DFT results

Q: What does MACE-MPA-0 (machine-learned potential) give for the (001) facet of Ni (Fm3̄m) (thickness t = 10.4 Å)?
A: The E_surf is 3.28 J m⁻².
Experiment gives Ni (Fm-3m) a mean surface energy of 1.9 J/m².

Task: estimate the r2SCAN+D3(BJ) result for the (100) facet of BaCdPF (P4/nmm) (thickness t = 6.6 Å).
Answer: E_surf 0.91 J m⁻²

Task: estimate the PBE result for the (010) facet of InGaSb₂ (Cm) (thickness t = 8.7 Å).
Answer: E_surf 0.30 J m⁻²

Task: estimate the vdW-DF-cx result for the (0001) facet of NaMo₃Se₃ (P6₃/m) (thickness t = 11.3 Å) (remark: doubtful: it includes the strain energy of another functional's geometry).
Answer: E_surf 1.20 J m⁻²

Q: What does SevenNet-l3i5+D3(BJ) (machine-learned potential) give for the (100) facet of ferroelectric orthorhombic ZrO₂ (thickness t = 10.5 Å) (remark: doubtful: the cells may differ in a second way, such as a distortion that only some of them made, so their differences needn't come from the stated change)?
A: The E_surf is 1.51 J m⁻².
As measured, ZrO2 (monoclinic, P21/c) has a mean surface energy of 2.9 J/m² (surface enthalpy, hydrated surface, averaged over facets, calorimetry on nanoparticles).

Task: estimate the EAM (force field) result for the (11-20) surface of CoCu2 (P-3m1) (3.7 Å film).
Answer: E_surf 1.94 J m⁻²

Q: What does PET-OMat-S (machine-learned potential) give for the (100) facet of gamma′-Cu₃Al (thickness t = 6.4 Å)?
A: The E_surf is 1.36 J m⁻².

Q: What does PBE give for the (0001) facet of hexagonal VSi₂ (thickness t = 8.5 Å)?
A: The E_surf is 2.08 J m⁻².